With ωB97M-V//ωB97X-D3(BJ), we obtain for the gas-phase dissociation Y(vinyl)Cl2⁻ → Y(vinyl)Cl + Cl⁻ (remark: not checked against measurements) a dissociation energy (T = 0 K) of 2.82 eV.
With r²SCAN on r²SCAN+rVV10 geometries, we obtain for a surface Cu atom (bonded to 9 Cu, and to Cl and P of the adsorbate; 0.2 Å above the adsorbate-free surface's top heavy atom) beside reacted PCl3 (split into P (on Cu) and 3 × Cl (on Cu)) on bare Cu(111) (coverage 1.14 per nm²) (remark: other products may be lower) a ground-state q<sub>Bader</sub>(Cu) of 0.24 e and an atoms-in-molecules (AIM) charge on Cu with the core vacancy present and its charge counted of 0.74 e.
Calculations on a Ru atom occupying an Al lattice site in alpha-alumina [No. 167] (total magnetic moment 1 μB for q = -4 and 0 μB for q = -5) with r2SCAN meta-GGA (remark: one charge is never the lowest (negative U); an unsure charge correction; such values missed their lab check) yield a Franck–Condon relaxation energy in charge state -4 after a vertical transition from charge state -5 of 1.29 eV, a Huang–Rhys factor S for relaxation in charge state -4 from the geometry of charge state -5 of 23, an effective phonon frequency ħΩ for charge state -4 in the -4/-5 configuration coordinate diagram of 47 meV, a Franck–Condon relaxation energy in charge state -5 after a vertical transition from charge state -4 of 1.29 eV, a Huang–Rhys factor S for relaxation in charge state -5 from the geometry of charge state -4 of 23 and an effective phonon frequency ħΩ for charge state -5 in the -4/-5 configuration coordinate diagram of 48 meV.
With CCSD(T)//PBE0-D3(BJ), we obtain for the gas-phase reaction SiMe3(OMe) + NH3 → SiMe3(NH2) + MeOH (remark: not checked against measurements; the barrier from the reactants' complex may be much higher) an enthalpy of activation at 298 K (one step, relative to separated reactants) of 147.9 kJ/mol.
With r²SCAN+rVV10, we obtain for a short-circuited LaNiO<sub>3</sub>/BaTiO<sub>3</sub>/LaNiO<sub>3</sub> (001) capacitor with a tetragonal P4mm film and NiO<sub>2</sub>-terminated electrodes (17 cation planes thick, ending in BaO, cubic perovskite LaNiO3 strained to fit the film, abrupt single-domain model, planes counted from the interface that the polarization points away from) (remark: not checked against measurements) a N(E<sub>F</sub>) in cation plane 1 of 0.0092 per eV per cation, a N(E<sub>F</sub>) in cation plane 2 of 0.015 per eV per cation, a N(E<sub>F</sub>) in cation plane 3 of 0.0018 per eV per cation, a N(E<sub>F</sub>) in cation plane 4 of 0.0019 per eV per cation, a N(E<sub>F</sub>) in cation plane 5 of 0.00021 per eV per cation and a N(E<sub>F</sub>) in cation plane 6 of 0.00026 per eV per cation.
With HISS, we obtain for a Sc substitutional in diamond cubic silicon [No. 227] (M<sub>tot</sub> = 0 μ_B at q = +1, M<sub>tot</sub> = 1 μ_B at q = 0, metastable state at q = +1) (remark: this method missed its lab check) a transition level ε(0/+) measured from the VBM of 0.05 eV and a transition level ε(0/+) measured down from the CBM of 1.37 eV.
With harmonic transition-state theory on rev-vdW-DF2, we obtain for the reaction Al(N(CH3)2)(C2H5)2* → Al(C2H5)2* + N(CH3)2* on Al/Sc-terminated Al3Sc(111) (remark: this method missed its lab check on barriers) a log10 of the rate constant of the forward reaction in s⁻¹ at 200 °C of 7.2, a log10 of the rate constant of the forward reaction in s⁻¹ at 300 °C of 8.3, a log10 of the rate constant of the forward reaction in s⁻¹ at 400 °C of 9.1, a log10(k<sub>rev</sub>/s⁻¹) at 300 °C, per site at unit coverages of 8.6 and a log10 of the reactive sticking coefficient at 300 °C of 0.0.
With RPBE on r²SCAN geometries, we obtain for Li substituting for Ag at the unstable stacking fault for 1/6[11-2] slip on (111) in Ag (silver) [No. 225] (remark: not checked against measurements) a segregation energy at the site closest to the fault plane (negative = bound) of -0.002 eV and a segregation energy at the lowest-energy site near the fault (negative = bound) of -0.002 eV.
Calculations on one Rh atom on free-standing monolayer h-BN with a divacancy with HSE06+rVV10 on r²SCAN+rVV10 geometries (remark: the same calculation in r2SCAN+rVV10 missed its lab check) yield an E<sub>b</sub> at the lowest-energy site, relative to the free atom (positive = bound) of 7.51 eV, an energy at the top of the pass-through barrier, relative to the atom far from the sheet of -6.85 eV, a lowest-energy-site energy with respect to an adatom on the pristine monolayer of -6.56 eV and a transition-state energy of through-layer migration, adatom on the pristine layer as reference of -5.90 eV.
With r2SCAN meta-GGA, we obtain for a Zn atom (neighbours O at 1.91, 1.98 and 2.06 Å; nearest metal Zn at 2.86 Å; 1.83 Å from the defect) with the most spin in its sphere at an O vacancy (charge +1; the missing O was bonded to 4 Zn; nearest metals Zn at 1.8 Å, Zn at 1.9 Å, Zn at 2.0 Å, Zn at 2.3 Å and Ga at 3.5 Å) in amorphous phase of In-Ga-Zn-O with 1:1:4 cation stoichiometry (remark: a learned potential made the glass; this form is never the stable one in HSE06) an atomic s spin population ρ<sub>s</sub> in the PAW sphere of 0.049 electrons, a p-projected spin density integrated over the atomic PAW sphere of 0.054 electrons and a d-orbital spin population in the atom's PAW sphere of 0.002 electrons.
Calculations on N interstitial at the (111) ISF in Ir (iridium) [No. 225] with r2SCAN meta-GGA yield a Q<sub>Bader</sub>(N), lowest-energy fault site of -0.93 e, a d<sub>min</sub>(N–X) at the minimum-energy site in the fault, X = any neighbouring atom of 1.912 Å, a nitrogen Bader net charge away from the fault (bulk-like site) of -0.93 e, a d<sub>NN</sub>(N) far from the fault of 1.901 Å and a relaxation volume far from the fault of 10.6 Å^3.
With r2SCAN meta-GGA, we obtain for an In atom (bonded to 5 O at 2.03 to 2.29 Å) in amorphous In-Ga-Zn oxide (In:Ga:Zn = 2:2:1) (defect-free, quenched sample 5) (remark: such values missed their lab check, which had only other elements; a learned potential made the glass) an indium-115 quadrupolar coupling C_Q of -267 MHz and a quadrupolar asymmetry of 0.88.